Simulation summary

ruthenium monosilicide [Pm-3m, no. 221], free-standing 0.41 nm thick (110) film, 2 atomic layers by PBEsol on rescaled r2SCAN geometries (remark: not checked against measurements) -> energy ΔE above the bulk crystalline phase (T = 0 K) 0.794 eV/atom, (E − E_bulk)/A at 0 K (A the nominal surface area) 2.12 J m-2